wurtzite GaN with Ca on 4.17% of the cation sites and Ta on 2.08% of the cation sites, stress-free, one quasi-random Ga45Ca2TaN48 cell, single domain by DFT-HSE06 (remark: not checked against measurements) -> piezoelectric modulus e$_{33}$ 0.84 C/m2, piezoelectric modulus e$_{31}$ -0.41 C/m2, piezoelectric modulus e$_{15}$ -0.29 C/m2, effective e$_{31}$ of a clamped film -0.65 C/m2
Hf$_{0.5}$Zr$_{0.5}$O$_2$:Ce (Pca2₁, Ce on 6.25% of cation sites), (111)-oriented film, ε = +3% (biaxial), one Hf$_{15}$Zr$_{15}$Ce$_2$O$_{64}$ special quasirandom structure, monodomain, x1 along the long cell axis, x3 along P referenced to fluorite by DFT-PBEsol (remark: not checked against measurements) -> piezoelectric modulus e$_{33}$ -1.87 C/m2, piezoelectric modulus e$_{31}$ -3.41 C/m2, piezoelectric modulus e$_{32}$ -2.38 C/m2, piezoelectric modulus e$_{15}$ -0.50 C/m2, piezoelectric modulus e$_{24}$ 0.80 C/m2
polar orthorhombic (Pca21) ZrO$_2$ with Gd on 6.25% of the cation sites and Nb on 6.25% of the cation sites, no applied stress, random alloy modelled by one Zr$_{28}$Gd$_2$Nb$_2$O$_{64}$ SQS, single-domain, axis convention: 1 the longest axis, 3 parallel to P on the fluorite-referenced branch by DFT-PBEsol (remark: not checked against measurements) -> piezoelectric modulus e$_{33}$ -1.68 C/m2, piezoelectric modulus e$_{31}$ -1.77 C/m2, piezoelectric modulus e$_{32}$ -1.87 C/m2, piezoelectric modulus e$_{15}$ -0.27 C/m2, piezoelectric modulus e$_{24}$ 0.85 C/m2
polar orthorhombic (Pca21) ZrO$_2$ with Y on 3.12% of the cation sites and Ta on 3.12% of the cation sites, no applied stress, random alloy modelled by one Zr$_{30}$YTaO$_{64}$ SQS, single-domain, axis convention: 1 the longest axis, 3 parallel to P on the fluorite-referenced branch by DFT-HSE06 (remark: not checked against measurements) -> piezoelectric modulus e$_{33}$ -1.44 C/m2, piezoelectric modulus e$_{31}$ -2.14 C/m2, piezoelectric modulus e$_{32}$ -1.80 C/m2, piezoelectric modulus e$_{15}$ -0.34 C/m2, piezoelectric modulus e$_{24}$ 0.66 C/m2